compound	space group	system	observed	method	remark	result
trigonal cesium hexafluororhenate(IV)	P-3m1, trigonal	+0.75% biaxial strain in the (0001) plane	-	DFT-HSE06	-	magnetic moment per atom 0.33 μB/atom
monoclinic zinc metagermanate	P2$_1$/m, monoclinic	-	-	SCAN+rVV10	doubtful	hole effective mass (harmonic mean over directions) 2.101 m_e
rhombohedral CaCu$_3$SiGe$_3$O$_{12}$	R-3, rhombohedral	-	-	PBEsol+SOC	-	magnetic moment per atom 0.15 μB/atom
hexagonal TiMoMgC	P6$_3$mc, hexagonal	-	-	PET-OMat-S (machine-learned potential)	without LO-TO splitting	highest Γ-point phonon frequency 657 1/cm
orthorhombic V$_2$MoGe	Ama2, orthorhombic	-	-	DFT-PBEsol	-	R at 589 nm 62.03 %; real part of the complex refractive index at 589 nm 4.266; optical constant k at λ = 589 nm 4.149; real part of the complex refractive index at 193 nm 1.616; optical constant k at λ = 193 nm 2.479
Ca2RhZnO6	C2/m	at 2.5 GPa	-	DFT-HSE06	-	calculated band gap E$_g$ 0.81 eV
ZnGa2SnO6	R3	+1% uniaxial strain along [11-20]	-	DFT-PBEsol	-	electron effective mass m* 0.20 m_e
monoclinic Rh$_6$SnPb	C2/m, monoclinic	Cmmm order	-	mBEEF	-	mean density of states in a window of roughly ±0.4 eV centred on E$_F$ 1.019 states/eV per atom
cubic bismuth monoiodide	Pm-3m, cubic	-	BiI (C2/m): formation enthalpy = -13.33 kcal/mol (298 K)	r2SCAN+D3(BJ)	-	ΔH$_f$ 0.13 eV/atom
tetragonal BaMgAl$_3$	I-4m2, tetragonal	-	-	DFT-PBEsol	-	calculated band gap E$_g$ 0.00 eV
tetragonal Fe$_5$CoRh$_2$	P4$_2$/mmc, tetragonal	-	-	MACE-MPA-0 (machine-learned potential)	-	polycrystalline shear wave velocity 3.112 km/s; θ$_D$ from the mean sound velocity 443.8 K
orthorhombic CrFCl$_2$	Immm, orthorhombic	-	-	vdW-DF-C09	without LO-TO splitting	highest Γ-point phonon frequency 546 1/cm
Mg2NbSb3	Cmcm	-	-	DFT-r2SCAN	-	volume per atom 24.7 Å^3/atom
cubic dicobalt silicide	Fm-3m, cubic	-	-	DFT-HSE06	-	magnetic moment per atom 0.20 μB/atom
Ag1 B1 Cd1 Hg1 Se4	I$\bar{4}$	ε_[100] = +2%, uniaxial	-	PET-OMAD-S (machine-learned potential)	-	volume per atom 23.4 Å^3/atom
C2H6Cl5TaTe	Cmc21	-	-	RS-DDH	-	calculated band gap E$_g$ 3.78 eV
orthorhombic La$_3$Rh$_4$Ge$_4$	Immm, orthorhombic	+1.5% biaxial strain in the (001) plane	-	PET-OMAD-S (machine-learned potential)	-	energy relative to the unstrained structure 3.229 meV per atom; mean in-plane normal stress in the tension-positive convention 1.712 GPa
trigonal Al$_4$Pb	P-3m1, trigonal	-	-	MACE-MPA-0 (machine-learned potential)	without LO-TO splitting	highest Γ-point phonon frequency 210 1/cm
cubic Ba$_2$ScBiO$_6$	Fm-3m, cubic	-	-	PET-MAD-S 1.6 (machine-learned potential)	-	volume per atom 14.7 Å^3/atom
CaMgGe	P-62m	+2.4% uniaxial strain along [0001], other dimensions held	-	DFT-r2SCAN	-	median of the optical transition energies 2.257 eV; energy relative to the unstrained structure 3.954 meV per atom; σ (uniaxial, tension positive) 2.383 GPa
Zr2V2S7Se	Cm	-	-	DFT-r2SCAN	-	magnetic moment per atom 0.17 μB/atom
orthorhombic Cd$_2$BiPO$_6$	Cmc2$_1$, orthorhombic	-	-	DFT-PBEsol	-	electron effective mass m* 1.00 m_e
rhombohedral ScGe$_3$O$_6$H$_3$	R3m, rhombohedral	-	-	WC	-	calculated band gap E$_g$ 1.87 eV
orthorhombic TaRh$_2$	Immm, orthorhombic	on the lattice of TaPd2	-	DFT-r2SCAN	-	mean nearest-neighbour distance 2.772 Å; ⟨d⟩ from the Rh site to its 12 NNs 2.804 Å